DFT results

compound & symmetry & theory & result \\
\hline
KNa$_2$YBr$_6$ & R3 & r2SCAN+rVV10 & nearest neighbours (Y–Br) 2.80 Å; nearest neighbours (Na–Br) 2.87 Å; nearest neighbours (K–Br) 3.15 Å \\
Cs$_2$KAm$_2$Si$_4$O$_{14}$ & Cmmm & DFT (r2SCAN) & nearest neighbours (Si–O) 1.61 Å; nearest neighbours (Am–O) 2.10 Å; nearest neighbours (K–O) 2.85 Å; nearest neighbours (Cs–O) 3.22 Å \\
Fr$_3$NaMn$_2$Cl$_8$ & P$\bar{3}$m1 & r2SCAN+U+rVV10 & nearest neighbours (Mn–Cl) 2.31 Å; nearest neighbours (Na–Cl) 2.75 Å; nearest neighbours (Fr–Cl) 3.37 Å \\
LaMgGa$_3$ & I$\bar{4}$m2 & DFT (r2SCAN) & nearest neighbours (Ga–Ga) 2.49 Å; nearest neighbours (Mg–Ga) 2.68 Å; nearest neighbours (La–Ga) 3.32 Å \\
Na3TlAt4 & Cmmm & r2SCAN+rVV10 & nearest neighbours (Na–At) 3.26 Å; nearest neighbours (Tl–At) 3.47 Å \\
RaPdF$_6$ & R$\bar{3}$m & DFT (r2SCAN) & nearest neighbours (Pd–F) 1.92 Å; nearest neighbours (Ra–F) 2.87 Å \\
HfZrGe2Sb2 & P4mm & DFT (r2SCAN) & nearest neighbours (Ge–Ge) 2.70 Å; nearest neighbours (Hf–Ge) 2.86 Å; nearest neighbours (Zr–Ge) 2.89 Å; nearest neighbours (Hf–Sb) 2.95 Å; nearest neighbours (Zr–Sb) 2.96 Å \\
C18H22CoN4O16 & P-1 & r2SCAN+rVV10 & nearest neighbours (H–O) 0.99 Å; nearest neighbours (H–C) 1.08 Å; nearest neighbours (N–O) 1.22 Å; nearest neighbours (C–O) 1.25 Å; nearest neighbours (C–C) 1.38 Å; nearest neighbours (Co–O) 2.04 Å \\
La2Ni4PdP3 & P-4m2 & DFT (r2SCAN) & nearest neighbours (Ni–P) 2.26 Å; nearest neighbours (Ni–Pd) 2.43 Å; nearest neighbours (La–Ni) 3.07 Å \\
La4Pd3Ge & Pmm2 & DFT (r2SCAN) & nearest neighbours (Pd–Ge) 2.90 Å; nearest neighbours (Pd–Pd) 2.96 Å; nearest neighbours (La–Pd) 3.10 Å \\
Cs$_4$Ga$_2$S$_5$ & P$\bar{1}$ & r2SCAN+rVV10 & nearest neighbours (Ga–S) 2.23 Å; nearest neighbours (Cs–S) 3.26 Å \\
Zr$_5$PdIn$_4$ & P4/mmm & DFT (r2SCAN) & nearest neighbours (Zr–Pd) 2.90 Å; nearest neighbours (In–In) 3.14 Å; nearest neighbours (Zr–In) 3.14 Å; nearest neighbours (Zr–Zr) 3.14 Å \\
La$_2$Ni$_4$AuGe$_3$ & P$\bar{4}$m2 & DFT (r2SCAN) & nearest neighbours (Ni–Ge) 2.36 Å; nearest neighbours (Ni–Au) 2.51 Å; nearest neighbours (La–Ni) 3.20 Å \\
LiMgAlH$_6$ & P4$_2$nm & DFT (r2SCAN) & nearest neighbours (Al–H) 1.73 Å; nearest neighbours (Li–H) 1.91 Å; nearest neighbours (Mg–H) 1.91 Å \\
BaMgZn$_2$Al$_2$ & P$\bar{3}$m1 & DFT (r2SCAN) & nearest neighbours (Zn–Al) 2.58 Å; nearest neighbours (Mg–Zn) 2.96 Å; nearest neighbours (Ba–Al) 3.58 Å \\
K2NdIO6 & Fm-3m & DFT (r2SCAN) & nearest neighbours (I–O) 1.88 Å; nearest neighbours (Nd–O) 2.33 Å; nearest neighbours (K–O) 2.98 Å \\
Mg14GaBi & P-6m2 & DFT (r2SCAN) & nearest neighbours (Mg–Mg) 3.09 Å; nearest neighbours (Mg–Ga) 3.10 Å; nearest neighbours (Mg–Bi) 3.16 Å \\
Ni$_2$(SeO$_3$)F$_2$ & Pnma & r2SCAN+U & nearest neighbours (Se–O) 1.71 Å; nearest neighbours (Ni–O) 2.02 Å; nearest neighbours (Ni–F) 2.03 Å \\
Hf4Mn3Cu & Pmmm & DFT (r2SCAN) & nearest neighbours (Hf–Mn) 2.76 Å; nearest neighbours (Hf–Cu) 2.80 Å \\
Ta2OTe4Br10 & P-1 & r2SCAN+rVV10 & nearest neighbours (Ta–O) 1.88 Å; nearest neighbours (Ta–Br) 2.47 Å; nearest neighbours (Te–Te) 2.71 Å \\
Li$_2$Pd$_3$P & R$\bar{3}$m & DFT (r2SCAN) & nearest neighbours (Pd–P) 2.38 Å; nearest neighbours (Li–Li) 2.68 Å \\
Cs2YInI6 & Fm-3m & r2SCAN+rVV10 & nearest neighbours (Y–I) 3.00 Å; nearest neighbours (In–I) 3.25 Å; nearest neighbours (Cs–I) 4.42 Å \\
6H-RbMnCl$_3$ & - & r2SCAN+U+rVV10 & nearest neighbours (Mn–Cl) 2.50 Å; nearest neighbours (Rb–Cl) 3.56 Å \\
La$_5$Mg$_2$ & C2/m & DFT (r2SCAN) & nearest neighbours (La–Mg) 3.41 Å \\
PbEr2S4 & Pnma, #62 & DFT (r2SCAN) & nearest neighbours (Er–S) 2.66 Å; nearest neighbours (Pb–S) 2.99 Å \\
Tl$_5$Sn$_3$Br$_{12}$ & P$\bar{6}$2m & r2SCAN+rVV10 & nearest neighbours (Sn–Br) 2.89 Å; nearest neighbours (Tl–Br) 3.24 Å \\
MnAuI$_6$ & C2/m & r2SCAN+U+rVV10 & nearest neighbours (Au–I) 2.66 Å; nearest neighbours (Mn–I) 2.72 Å \\
La$_3$SbTe$_2$ & Immm & r2SCAN+rVV10 & nearest neighbours (La–Sb) 3.20 Å; nearest neighbours (La–Te) 3.24 Å \\
MnPd$_7$P$_2$ & I4/mmm & DFT (r2SCAN) & nearest neighbours (Pd–P) 2.36 Å; nearest neighbours (Mn–Pd) 2.79 Å \\
Hf$_2$CrPt & P4/mmm & DFT (r2SCAN) & nearest neighbours (Hf–Cr) 2.79 Å; nearest neighbours (Hf–Pt) 2.85 Å \\
NpCl4F & I4/m & r2SCAN+rVV10 & nearest neighbours (Np–F) 2.24 Å; nearest neighbours (Np–Cl) 2.46 Å \\
NaAcW$_2$O$_8$ & I$\bar{4}$ & DFT (r2SCAN) & nearest neighbours (W–O) 1.78 Å; nearest neighbours (Ac–O) 2.56 Å; nearest neighbours (Na–O) 2.56 Å \\